First-principles data

ordered In0.75Ga0.25N [Pm], biaxially strained by -1% in the (001) plane by r2SCAN meta-GGA => energy difference ΔE with respect to the unstrained lattice 2.444 meV per atom, average in-plane normal stress (+ tensile, − compressive) -2.544 GPa
LiH2OBr [Cmcm] by PBEsol+D3 => calculated energy gap 4.57 eV
Pb2HfNbO6 [P4/mmm] by WC (remark: doubtful: it includes the strain energy of another functional's geometry) => ΔHf -2.27 eV/atom
SrMg2CO [P3m1], biaxially strained by -2.4% in the (10-10) plane, cell otherwise fixed by SevenNet-0 (machine-learned potential) => energy difference ΔE with respect to the unstrained lattice 8.869 meV per atom, average in-plane normal stress (+ tensile, − compressive) -3.990 GPa